First-principles data

sodium selenide (Na<sub>2</sub>Se) (P-3m1) by vdW-DF-cx (remark: without LO-TO splitting) → highest zone-center phonon 183 cm-1
Ga<sub>5</sub>P<sub>3</sub>Sb<sub>2</sub> (I-4m2) by PBEsol → bulk modulus 69 GPa
KNa<sub>4</sub>F<sub>5</sub> (potassium sodium fluoride) (R-3m) by HSE06 (remark: without LO-TO splitting) → highest zone-center phonon 377 cm-1
Hf<sub>2</sub>GaO (hafnium gallium oxide) (R3m) by LDA → density of states within about 0.2 eV of the Fermi level 0.771 states/eV per atom, mean Fermi velocity 2.357 10⁵ m/s
K<sub>2</sub>B<sub>2</sub>ZrO<sub>6</sub> (R-3m) by B3PW91 → calculated smallest direct gap 5.597 eV
2H-CuInO<sub>2</sub> by PBEsol → density 6.380 g/cm³, mean distance to the nearest neighbour 1.915 Å, lattice constant a 3.310 Å, lattice constant c 11.54 Å, mean distance from In to its 6 nearest neighbours 2.185 Å
Ta-Co compound Ta<sub>2</sub>Co (I4/mcm) by SCAN → density of states within about 0.2 eV of the Fermi level 0.869 states/eV per atom
CdZnTe<sub>2</sub> (cadmium zinc telluride) (R3m) by evGW0@r²SCAN → calculated smallest direct gap 1.938 eV